Computed values

At the r²SCAN level, CuIn [P6̄m2, hexagonal] shows a calculated band gap of 0.00 eV.
At the GGA-PBE level, C₃Si₂Ti [P3m1, trigonal] ((0001) biaxial strain, ε = -3%) shows a hole mass (harmonic mean over directions) of 0.832 m_e.
According to GFN1-xTB (tight binding), ordered W₀.₇₅Mo₀.₂₅Se₂ [Imm2, orthorhombic] (+1% equibiaxial strain in (001), other strain components zero) has a calculated band gap of 1.32 eV.
According to PBE+D3, NaTl (sodium thallide) [I4₁/amd, tetragonal] has a density of states within about 0.4 eV of the Fermi level of 0.396 states/eV per atom.
At the PET-OMat-S (machine-learned potential) level, KLaSi4 [Pmmm] shows a shear modulus (Hill average) of 19.12 GPa and a Young's modulus (Hill average) of 47.41 GPa.
According to PET-OMat-S (machine-learned potential), Ta2MoC3 [I4/mmm] (-1% uniaxial strain along [100]) has an energy relative to the unstrained cell of 1.572 meV/atom and a uniaxial stress, positive in tension of -4.737 GPa.
According to PBE+D3(BJ), ordered W₀.₅Mo₀.₅SSe [P6̄m2, hexagonal] ((0001) biaxial strain, ε = +1%) (remark: doubtful) has a static dielectric constant of 13.4.
At the PBE+D3(BJ) level, demicheleite-(Br) (BiSBr) [Pnma] (+0.75% uniaxial strain along [010]) shows a hole mass (harmonic mean over directions) of 0.735 m_e, an energy relative to the unstrained cell of 0.212 meV/atom and a uniaxial stress, positive in tension of 0.343 GPa.
According to bond-order (force field), ZnTe (zinc telluride) [F4̄3m, cubic] ((001) biaxial strain, ε = +1.5%) has an energy relative to the unstrained cell of 2.400 meV/atom and a mean in-plane stress, positive in tension of 0.903 GPa.
At the MACE-MPA-0+D3(BJ) (machine-learned potential) level, cubic strontium stannate [Pm3̄m, cubic] shows a lowest optical phonon at the zone centre (negative if imaginary) of 60.79 cm⁻¹.
At the GGA-PBEsol level, ordered Si₁.₅Ge₁.₅N₄ [Pm, monoclinic] ((001) biaxial strain, ε = -2.25%) shows a calculated band gap of 3.39 eV.
According to r²SCAN, ordered Ta₀.₅Nb₀.₅Al₃ [C2/m, monoclinic] (ε_[001] = +2.4%, uniaxial) has a lattice constant a of 14.29 Å, a lattice constant b of 3.814 Å, a lattice constant c of 9.580 Å, a density of 5.681 g/cm³, a mean distance to the nearest neighbour of 2.704 Å and a shortest distance from Ta to its first shell of neighbours of 2.710 Å.
According to SCAN, ordered Mg₀.₅Cd₀.₅SnO₂ [P3m1, trigonal] has a calculated band gap of 0.00 eV.
According to GGA-PBE, CoCuW₂ [P4/mmm, tetragonal] (remark: doubtful: it includes the strain energy of another functional's geometry) has a formation energy of 0.25 eV per atom.
At the GGA-PBE level, CN₃NbTa₃ [Cm, monoclinic] (at 3 gigapascals) shows a volume of 13.1 Å³ per atom.
At the r²SCAN level, Sc2InN3 [Immm] (remark: without LO-TO splitting) shows a highest zone-center phonon frequency of 560 cm⁻¹.